Simulation summary

CuIn₂AsSe₂ (I4̄m2) by LDA => formation energy from the elements -0.33 eV per atom
C₁₂H₁₄N₄O₆Hg (P1̄) by rVV10 => formation energy from the elements -0.40 eV per atom
NiCu (Pm3̄m) by optB88-vdW => formation energy from the elements 0.08 eV per atom
NiPtIr12 (P-1) by PET-OMat-S (machine-learned potential) => formation energy from the elements 0.01 eV per atom
In₄GaScAs₆ (Pmm2) by vdW-DF (remark: doubtful: it includes the strain energy of another functional's geometry) => formation energy from the elements -0.34 eV per atom
Cd₂ZnTe₃ (Immm) by SevenNet-0 (machine-learned potential) => formation energy from the elements -0.27 eV per atom
HfTiSn2Se8 (P-1) by HSE06+D3(BJ) (remark: doubtful: it includes the strain energy of another functional's geometry) => formation energy from the elements -0.84 eV per atom
Ni₅PtCu₁₀ (Cmmm) by PBEsol => formation energy from the elements 0.00 eV per atom
C10CdMn2O10 (P-1) by vdW-DF-C09 => formation energy from the elements -0.69 eV per atom
ordered SnSe₀.₅Te₀.₅ (Pmn2₁) by LDA => formation energy from the elements -0.35 eV per atom
LiRhS₂ (R3̄m) by PET-OMat-S (machine-learned potential) => formation energy from the elements -0.78 eV per atom
NbPt₆Zn (P4/mmm) by SCAN (remark: doubtful: it includes the strain energy of another functional's geometry) => formation energy from the elements -0.65 eV per atom